Calculated properties

We ran rev-vdW-DF2//r2SCAN+rVV10 on HfN (100) surface, bare before adsorption, with 2.5 × 10¹⁴ F atoms/cm² adsorbed (A = 0.81 nm² per surface cell) and found that its work function is 4.04 eV and its work function change relative to the unmodified surface is 1.20 eV.
We ran r2SCAN on a free-standing [2-1-10] NW (diameter 1.17 nm) of VSi2 in P6222, #180 (39 atoms per unit cell, composition V13Si26) (remark: this method missed its lab check on elements' work functions; partly reconstructed from the ideal cut; magnetic here, unlike the bulk, perhaps spuriously) and found that its work function is 4.40 eV.
When S-covered Rh(100) at a coverage of 3.5 S atoms/nm², starting from the clean surface (A = 1.15 nm² per surface cell) is calculated with RPBE//r2SCAN+rVV10 (remark: r2SCAN+rVV10 missed its lab check on level shifts), the work function is 5.06 eV and the work function change relative to the unmodified surface is 0.14 eV.
We ran r2SCAN on a free-standing (112) nanofilm (thickness 1.81 nm) of NbAs in I41md, #109 (Nb-terminated upper face, dissimilar lower face, 16 atomic layers) (remark: this method missed its lab check on elements' work functions; magnetic here, unlike the bulk, perhaps spuriously; the density wasn't fully converged) and found that its electron work function W, mean of the top and bottom sides is 4.14 eV.
We ran rev-vdW-DF2 on SiF overlayer on Ir(100) (lateral cell area: 1.19 nm²) and found that its electron work function at a surface coverage of 8.4 nm⁻² is 6.57 eV, its average Bader charge per adsorbate at a coverage of 8.4 nm⁻² is 1.03 e, its electron work function at a surface coverage of 10.1 nm⁻² is 6.45 eV, its average Bader charge per adsorbate at a coverage of 10.1 nm⁻² is 1.14 e, its electron work function at a surface coverage of 10.9 nm⁻² is 6.38 eV and its average Bader charge per adsorbate at a coverage of 10.9 nm⁻² is 1.19 e.
We ran r2SCAN on a free-standing 2.1 nm diameter [100] nanowire of PtAl in P213 (116 atoms per repeat, as Al58Pt58) (remark: this method missed its lab check on elements' work functions) and found that its work function is 4.75 eV.
We ran RPBE//r2SCAN+rVV10 on initially bare VN(100) with 3.0 N per nm² removed and 3 Cl put in place of each (A = 0.67 nm² per surface cell) (remark: a rebuilt layer, which a real surface needn't reach; its electronic state is in doubt) and found that its work function is 4.94 eV and its work function change relative to the unmodified surface is 1.44 eV.
When a free-standing (100) nanofilm (thickness 0.46 nm) of AlNb3 in Pm-3n, #223 (3-layer slab, Al/Nb-terminated on both sides) is calculated with r2SCAN (remark: this method missed its lab check on elements' work functions; magnetic here, unlike the bulk, perhaps spuriously), the work function is 4.24 eV.
We ran rev-vdW-DF2//r2SCAN+rVV10 on F-covered Ag(111) at a coverage of 6.9 F atoms/nm², starting from the clean surface (A = 0.86 nm² per surface cell) (remark: r2SCAN+rVV10 missed its lab check on level shifts) and found that its work function is 7.12 eV and its work function change relative to the unmodified surface is 2.38 eV.
When an overlayer of C2H5 on Al-terminated NiAl(100) (lateral cell area: 1.0 nm²) is calculated with rev-vdW-DF2, the electron work function at a surface coverage of 5.0 nm⁻² is 4.01 eV, the average Bader charge per adsorbate at a coverage of 5.0 nm⁻² is -0.74 e, the electron work function at a surface coverage of 6.0 nm⁻² is 3.94 eV, the average Bader charge per adsorbate at a coverage of 6.0 nm⁻² is -0.73 e, the electron work function at a surface coverage of 7.0 nm⁻² is 3.94 eV and the average Bader charge per adsorbate at a coverage of 7.0 nm⁻² is -0.72 e.
When a free-standing (100) nanofilm (thickness 1.03 nm) of Ta2Si in I4/mcm, #140 (10 atomic planes, top and bottom surfaces terminated by silicon) is calculated with PBEsol on rescaled r2SCAN geometries (remark: this method missed its lab check on elements' work functions), the work function is 4.58 eV.
We ran r2SCAN on a free-standing 0.46 nm diameter [100] nanowire of Nb in Im-3m (3 atoms per repeat) (remark: this method missed its lab check on elements' work functions; magnetic here, unlike the bulk, perhaps spuriously) and found that its work function is 3.48 eV.
We ran r2SCAN on a free-standing [100] NW (diameter 1.69 nm) of RhSi in P213, #198 (82 atoms per unit cell, composition Rh41Si41) (remark: this method missed its lab check on elements' work functions; partly reconstructed from the ideal cut) and found that its work function is 4.70 eV.
When a free-standing [100] NW (diameter 0.93 nm) of W2N in I41/amd, #141 (24 atoms per unit cell, composition W16N8) is calculated with r2SCAN (remark: this method missed its lab check on elements' work functions), the work function is 3.70 eV.
We ran RPBE on rescaled r2SCAN geometries on a free-standing [10-10] NW (diameter 0.74 nm) of Al3Cu2 in P-3m1, #164 (21 atoms per unit cell, composition Al13Cu8) (remark: this method missed its lab check on elements' work functions; partly reconstructed from the ideal cut) and found that its work function is 4.18 eV.
We ran r2SCAN on a free-standing (110) nanofilm (thickness 0.78 nm) of TaN in Fm-3m, #225 (number of atomic layers N = 5) (remark: this method missed its lab check on elements' work functions; magnetic here, unlike the bulk, perhaps spuriously) and found that its work function is 4.19 eV.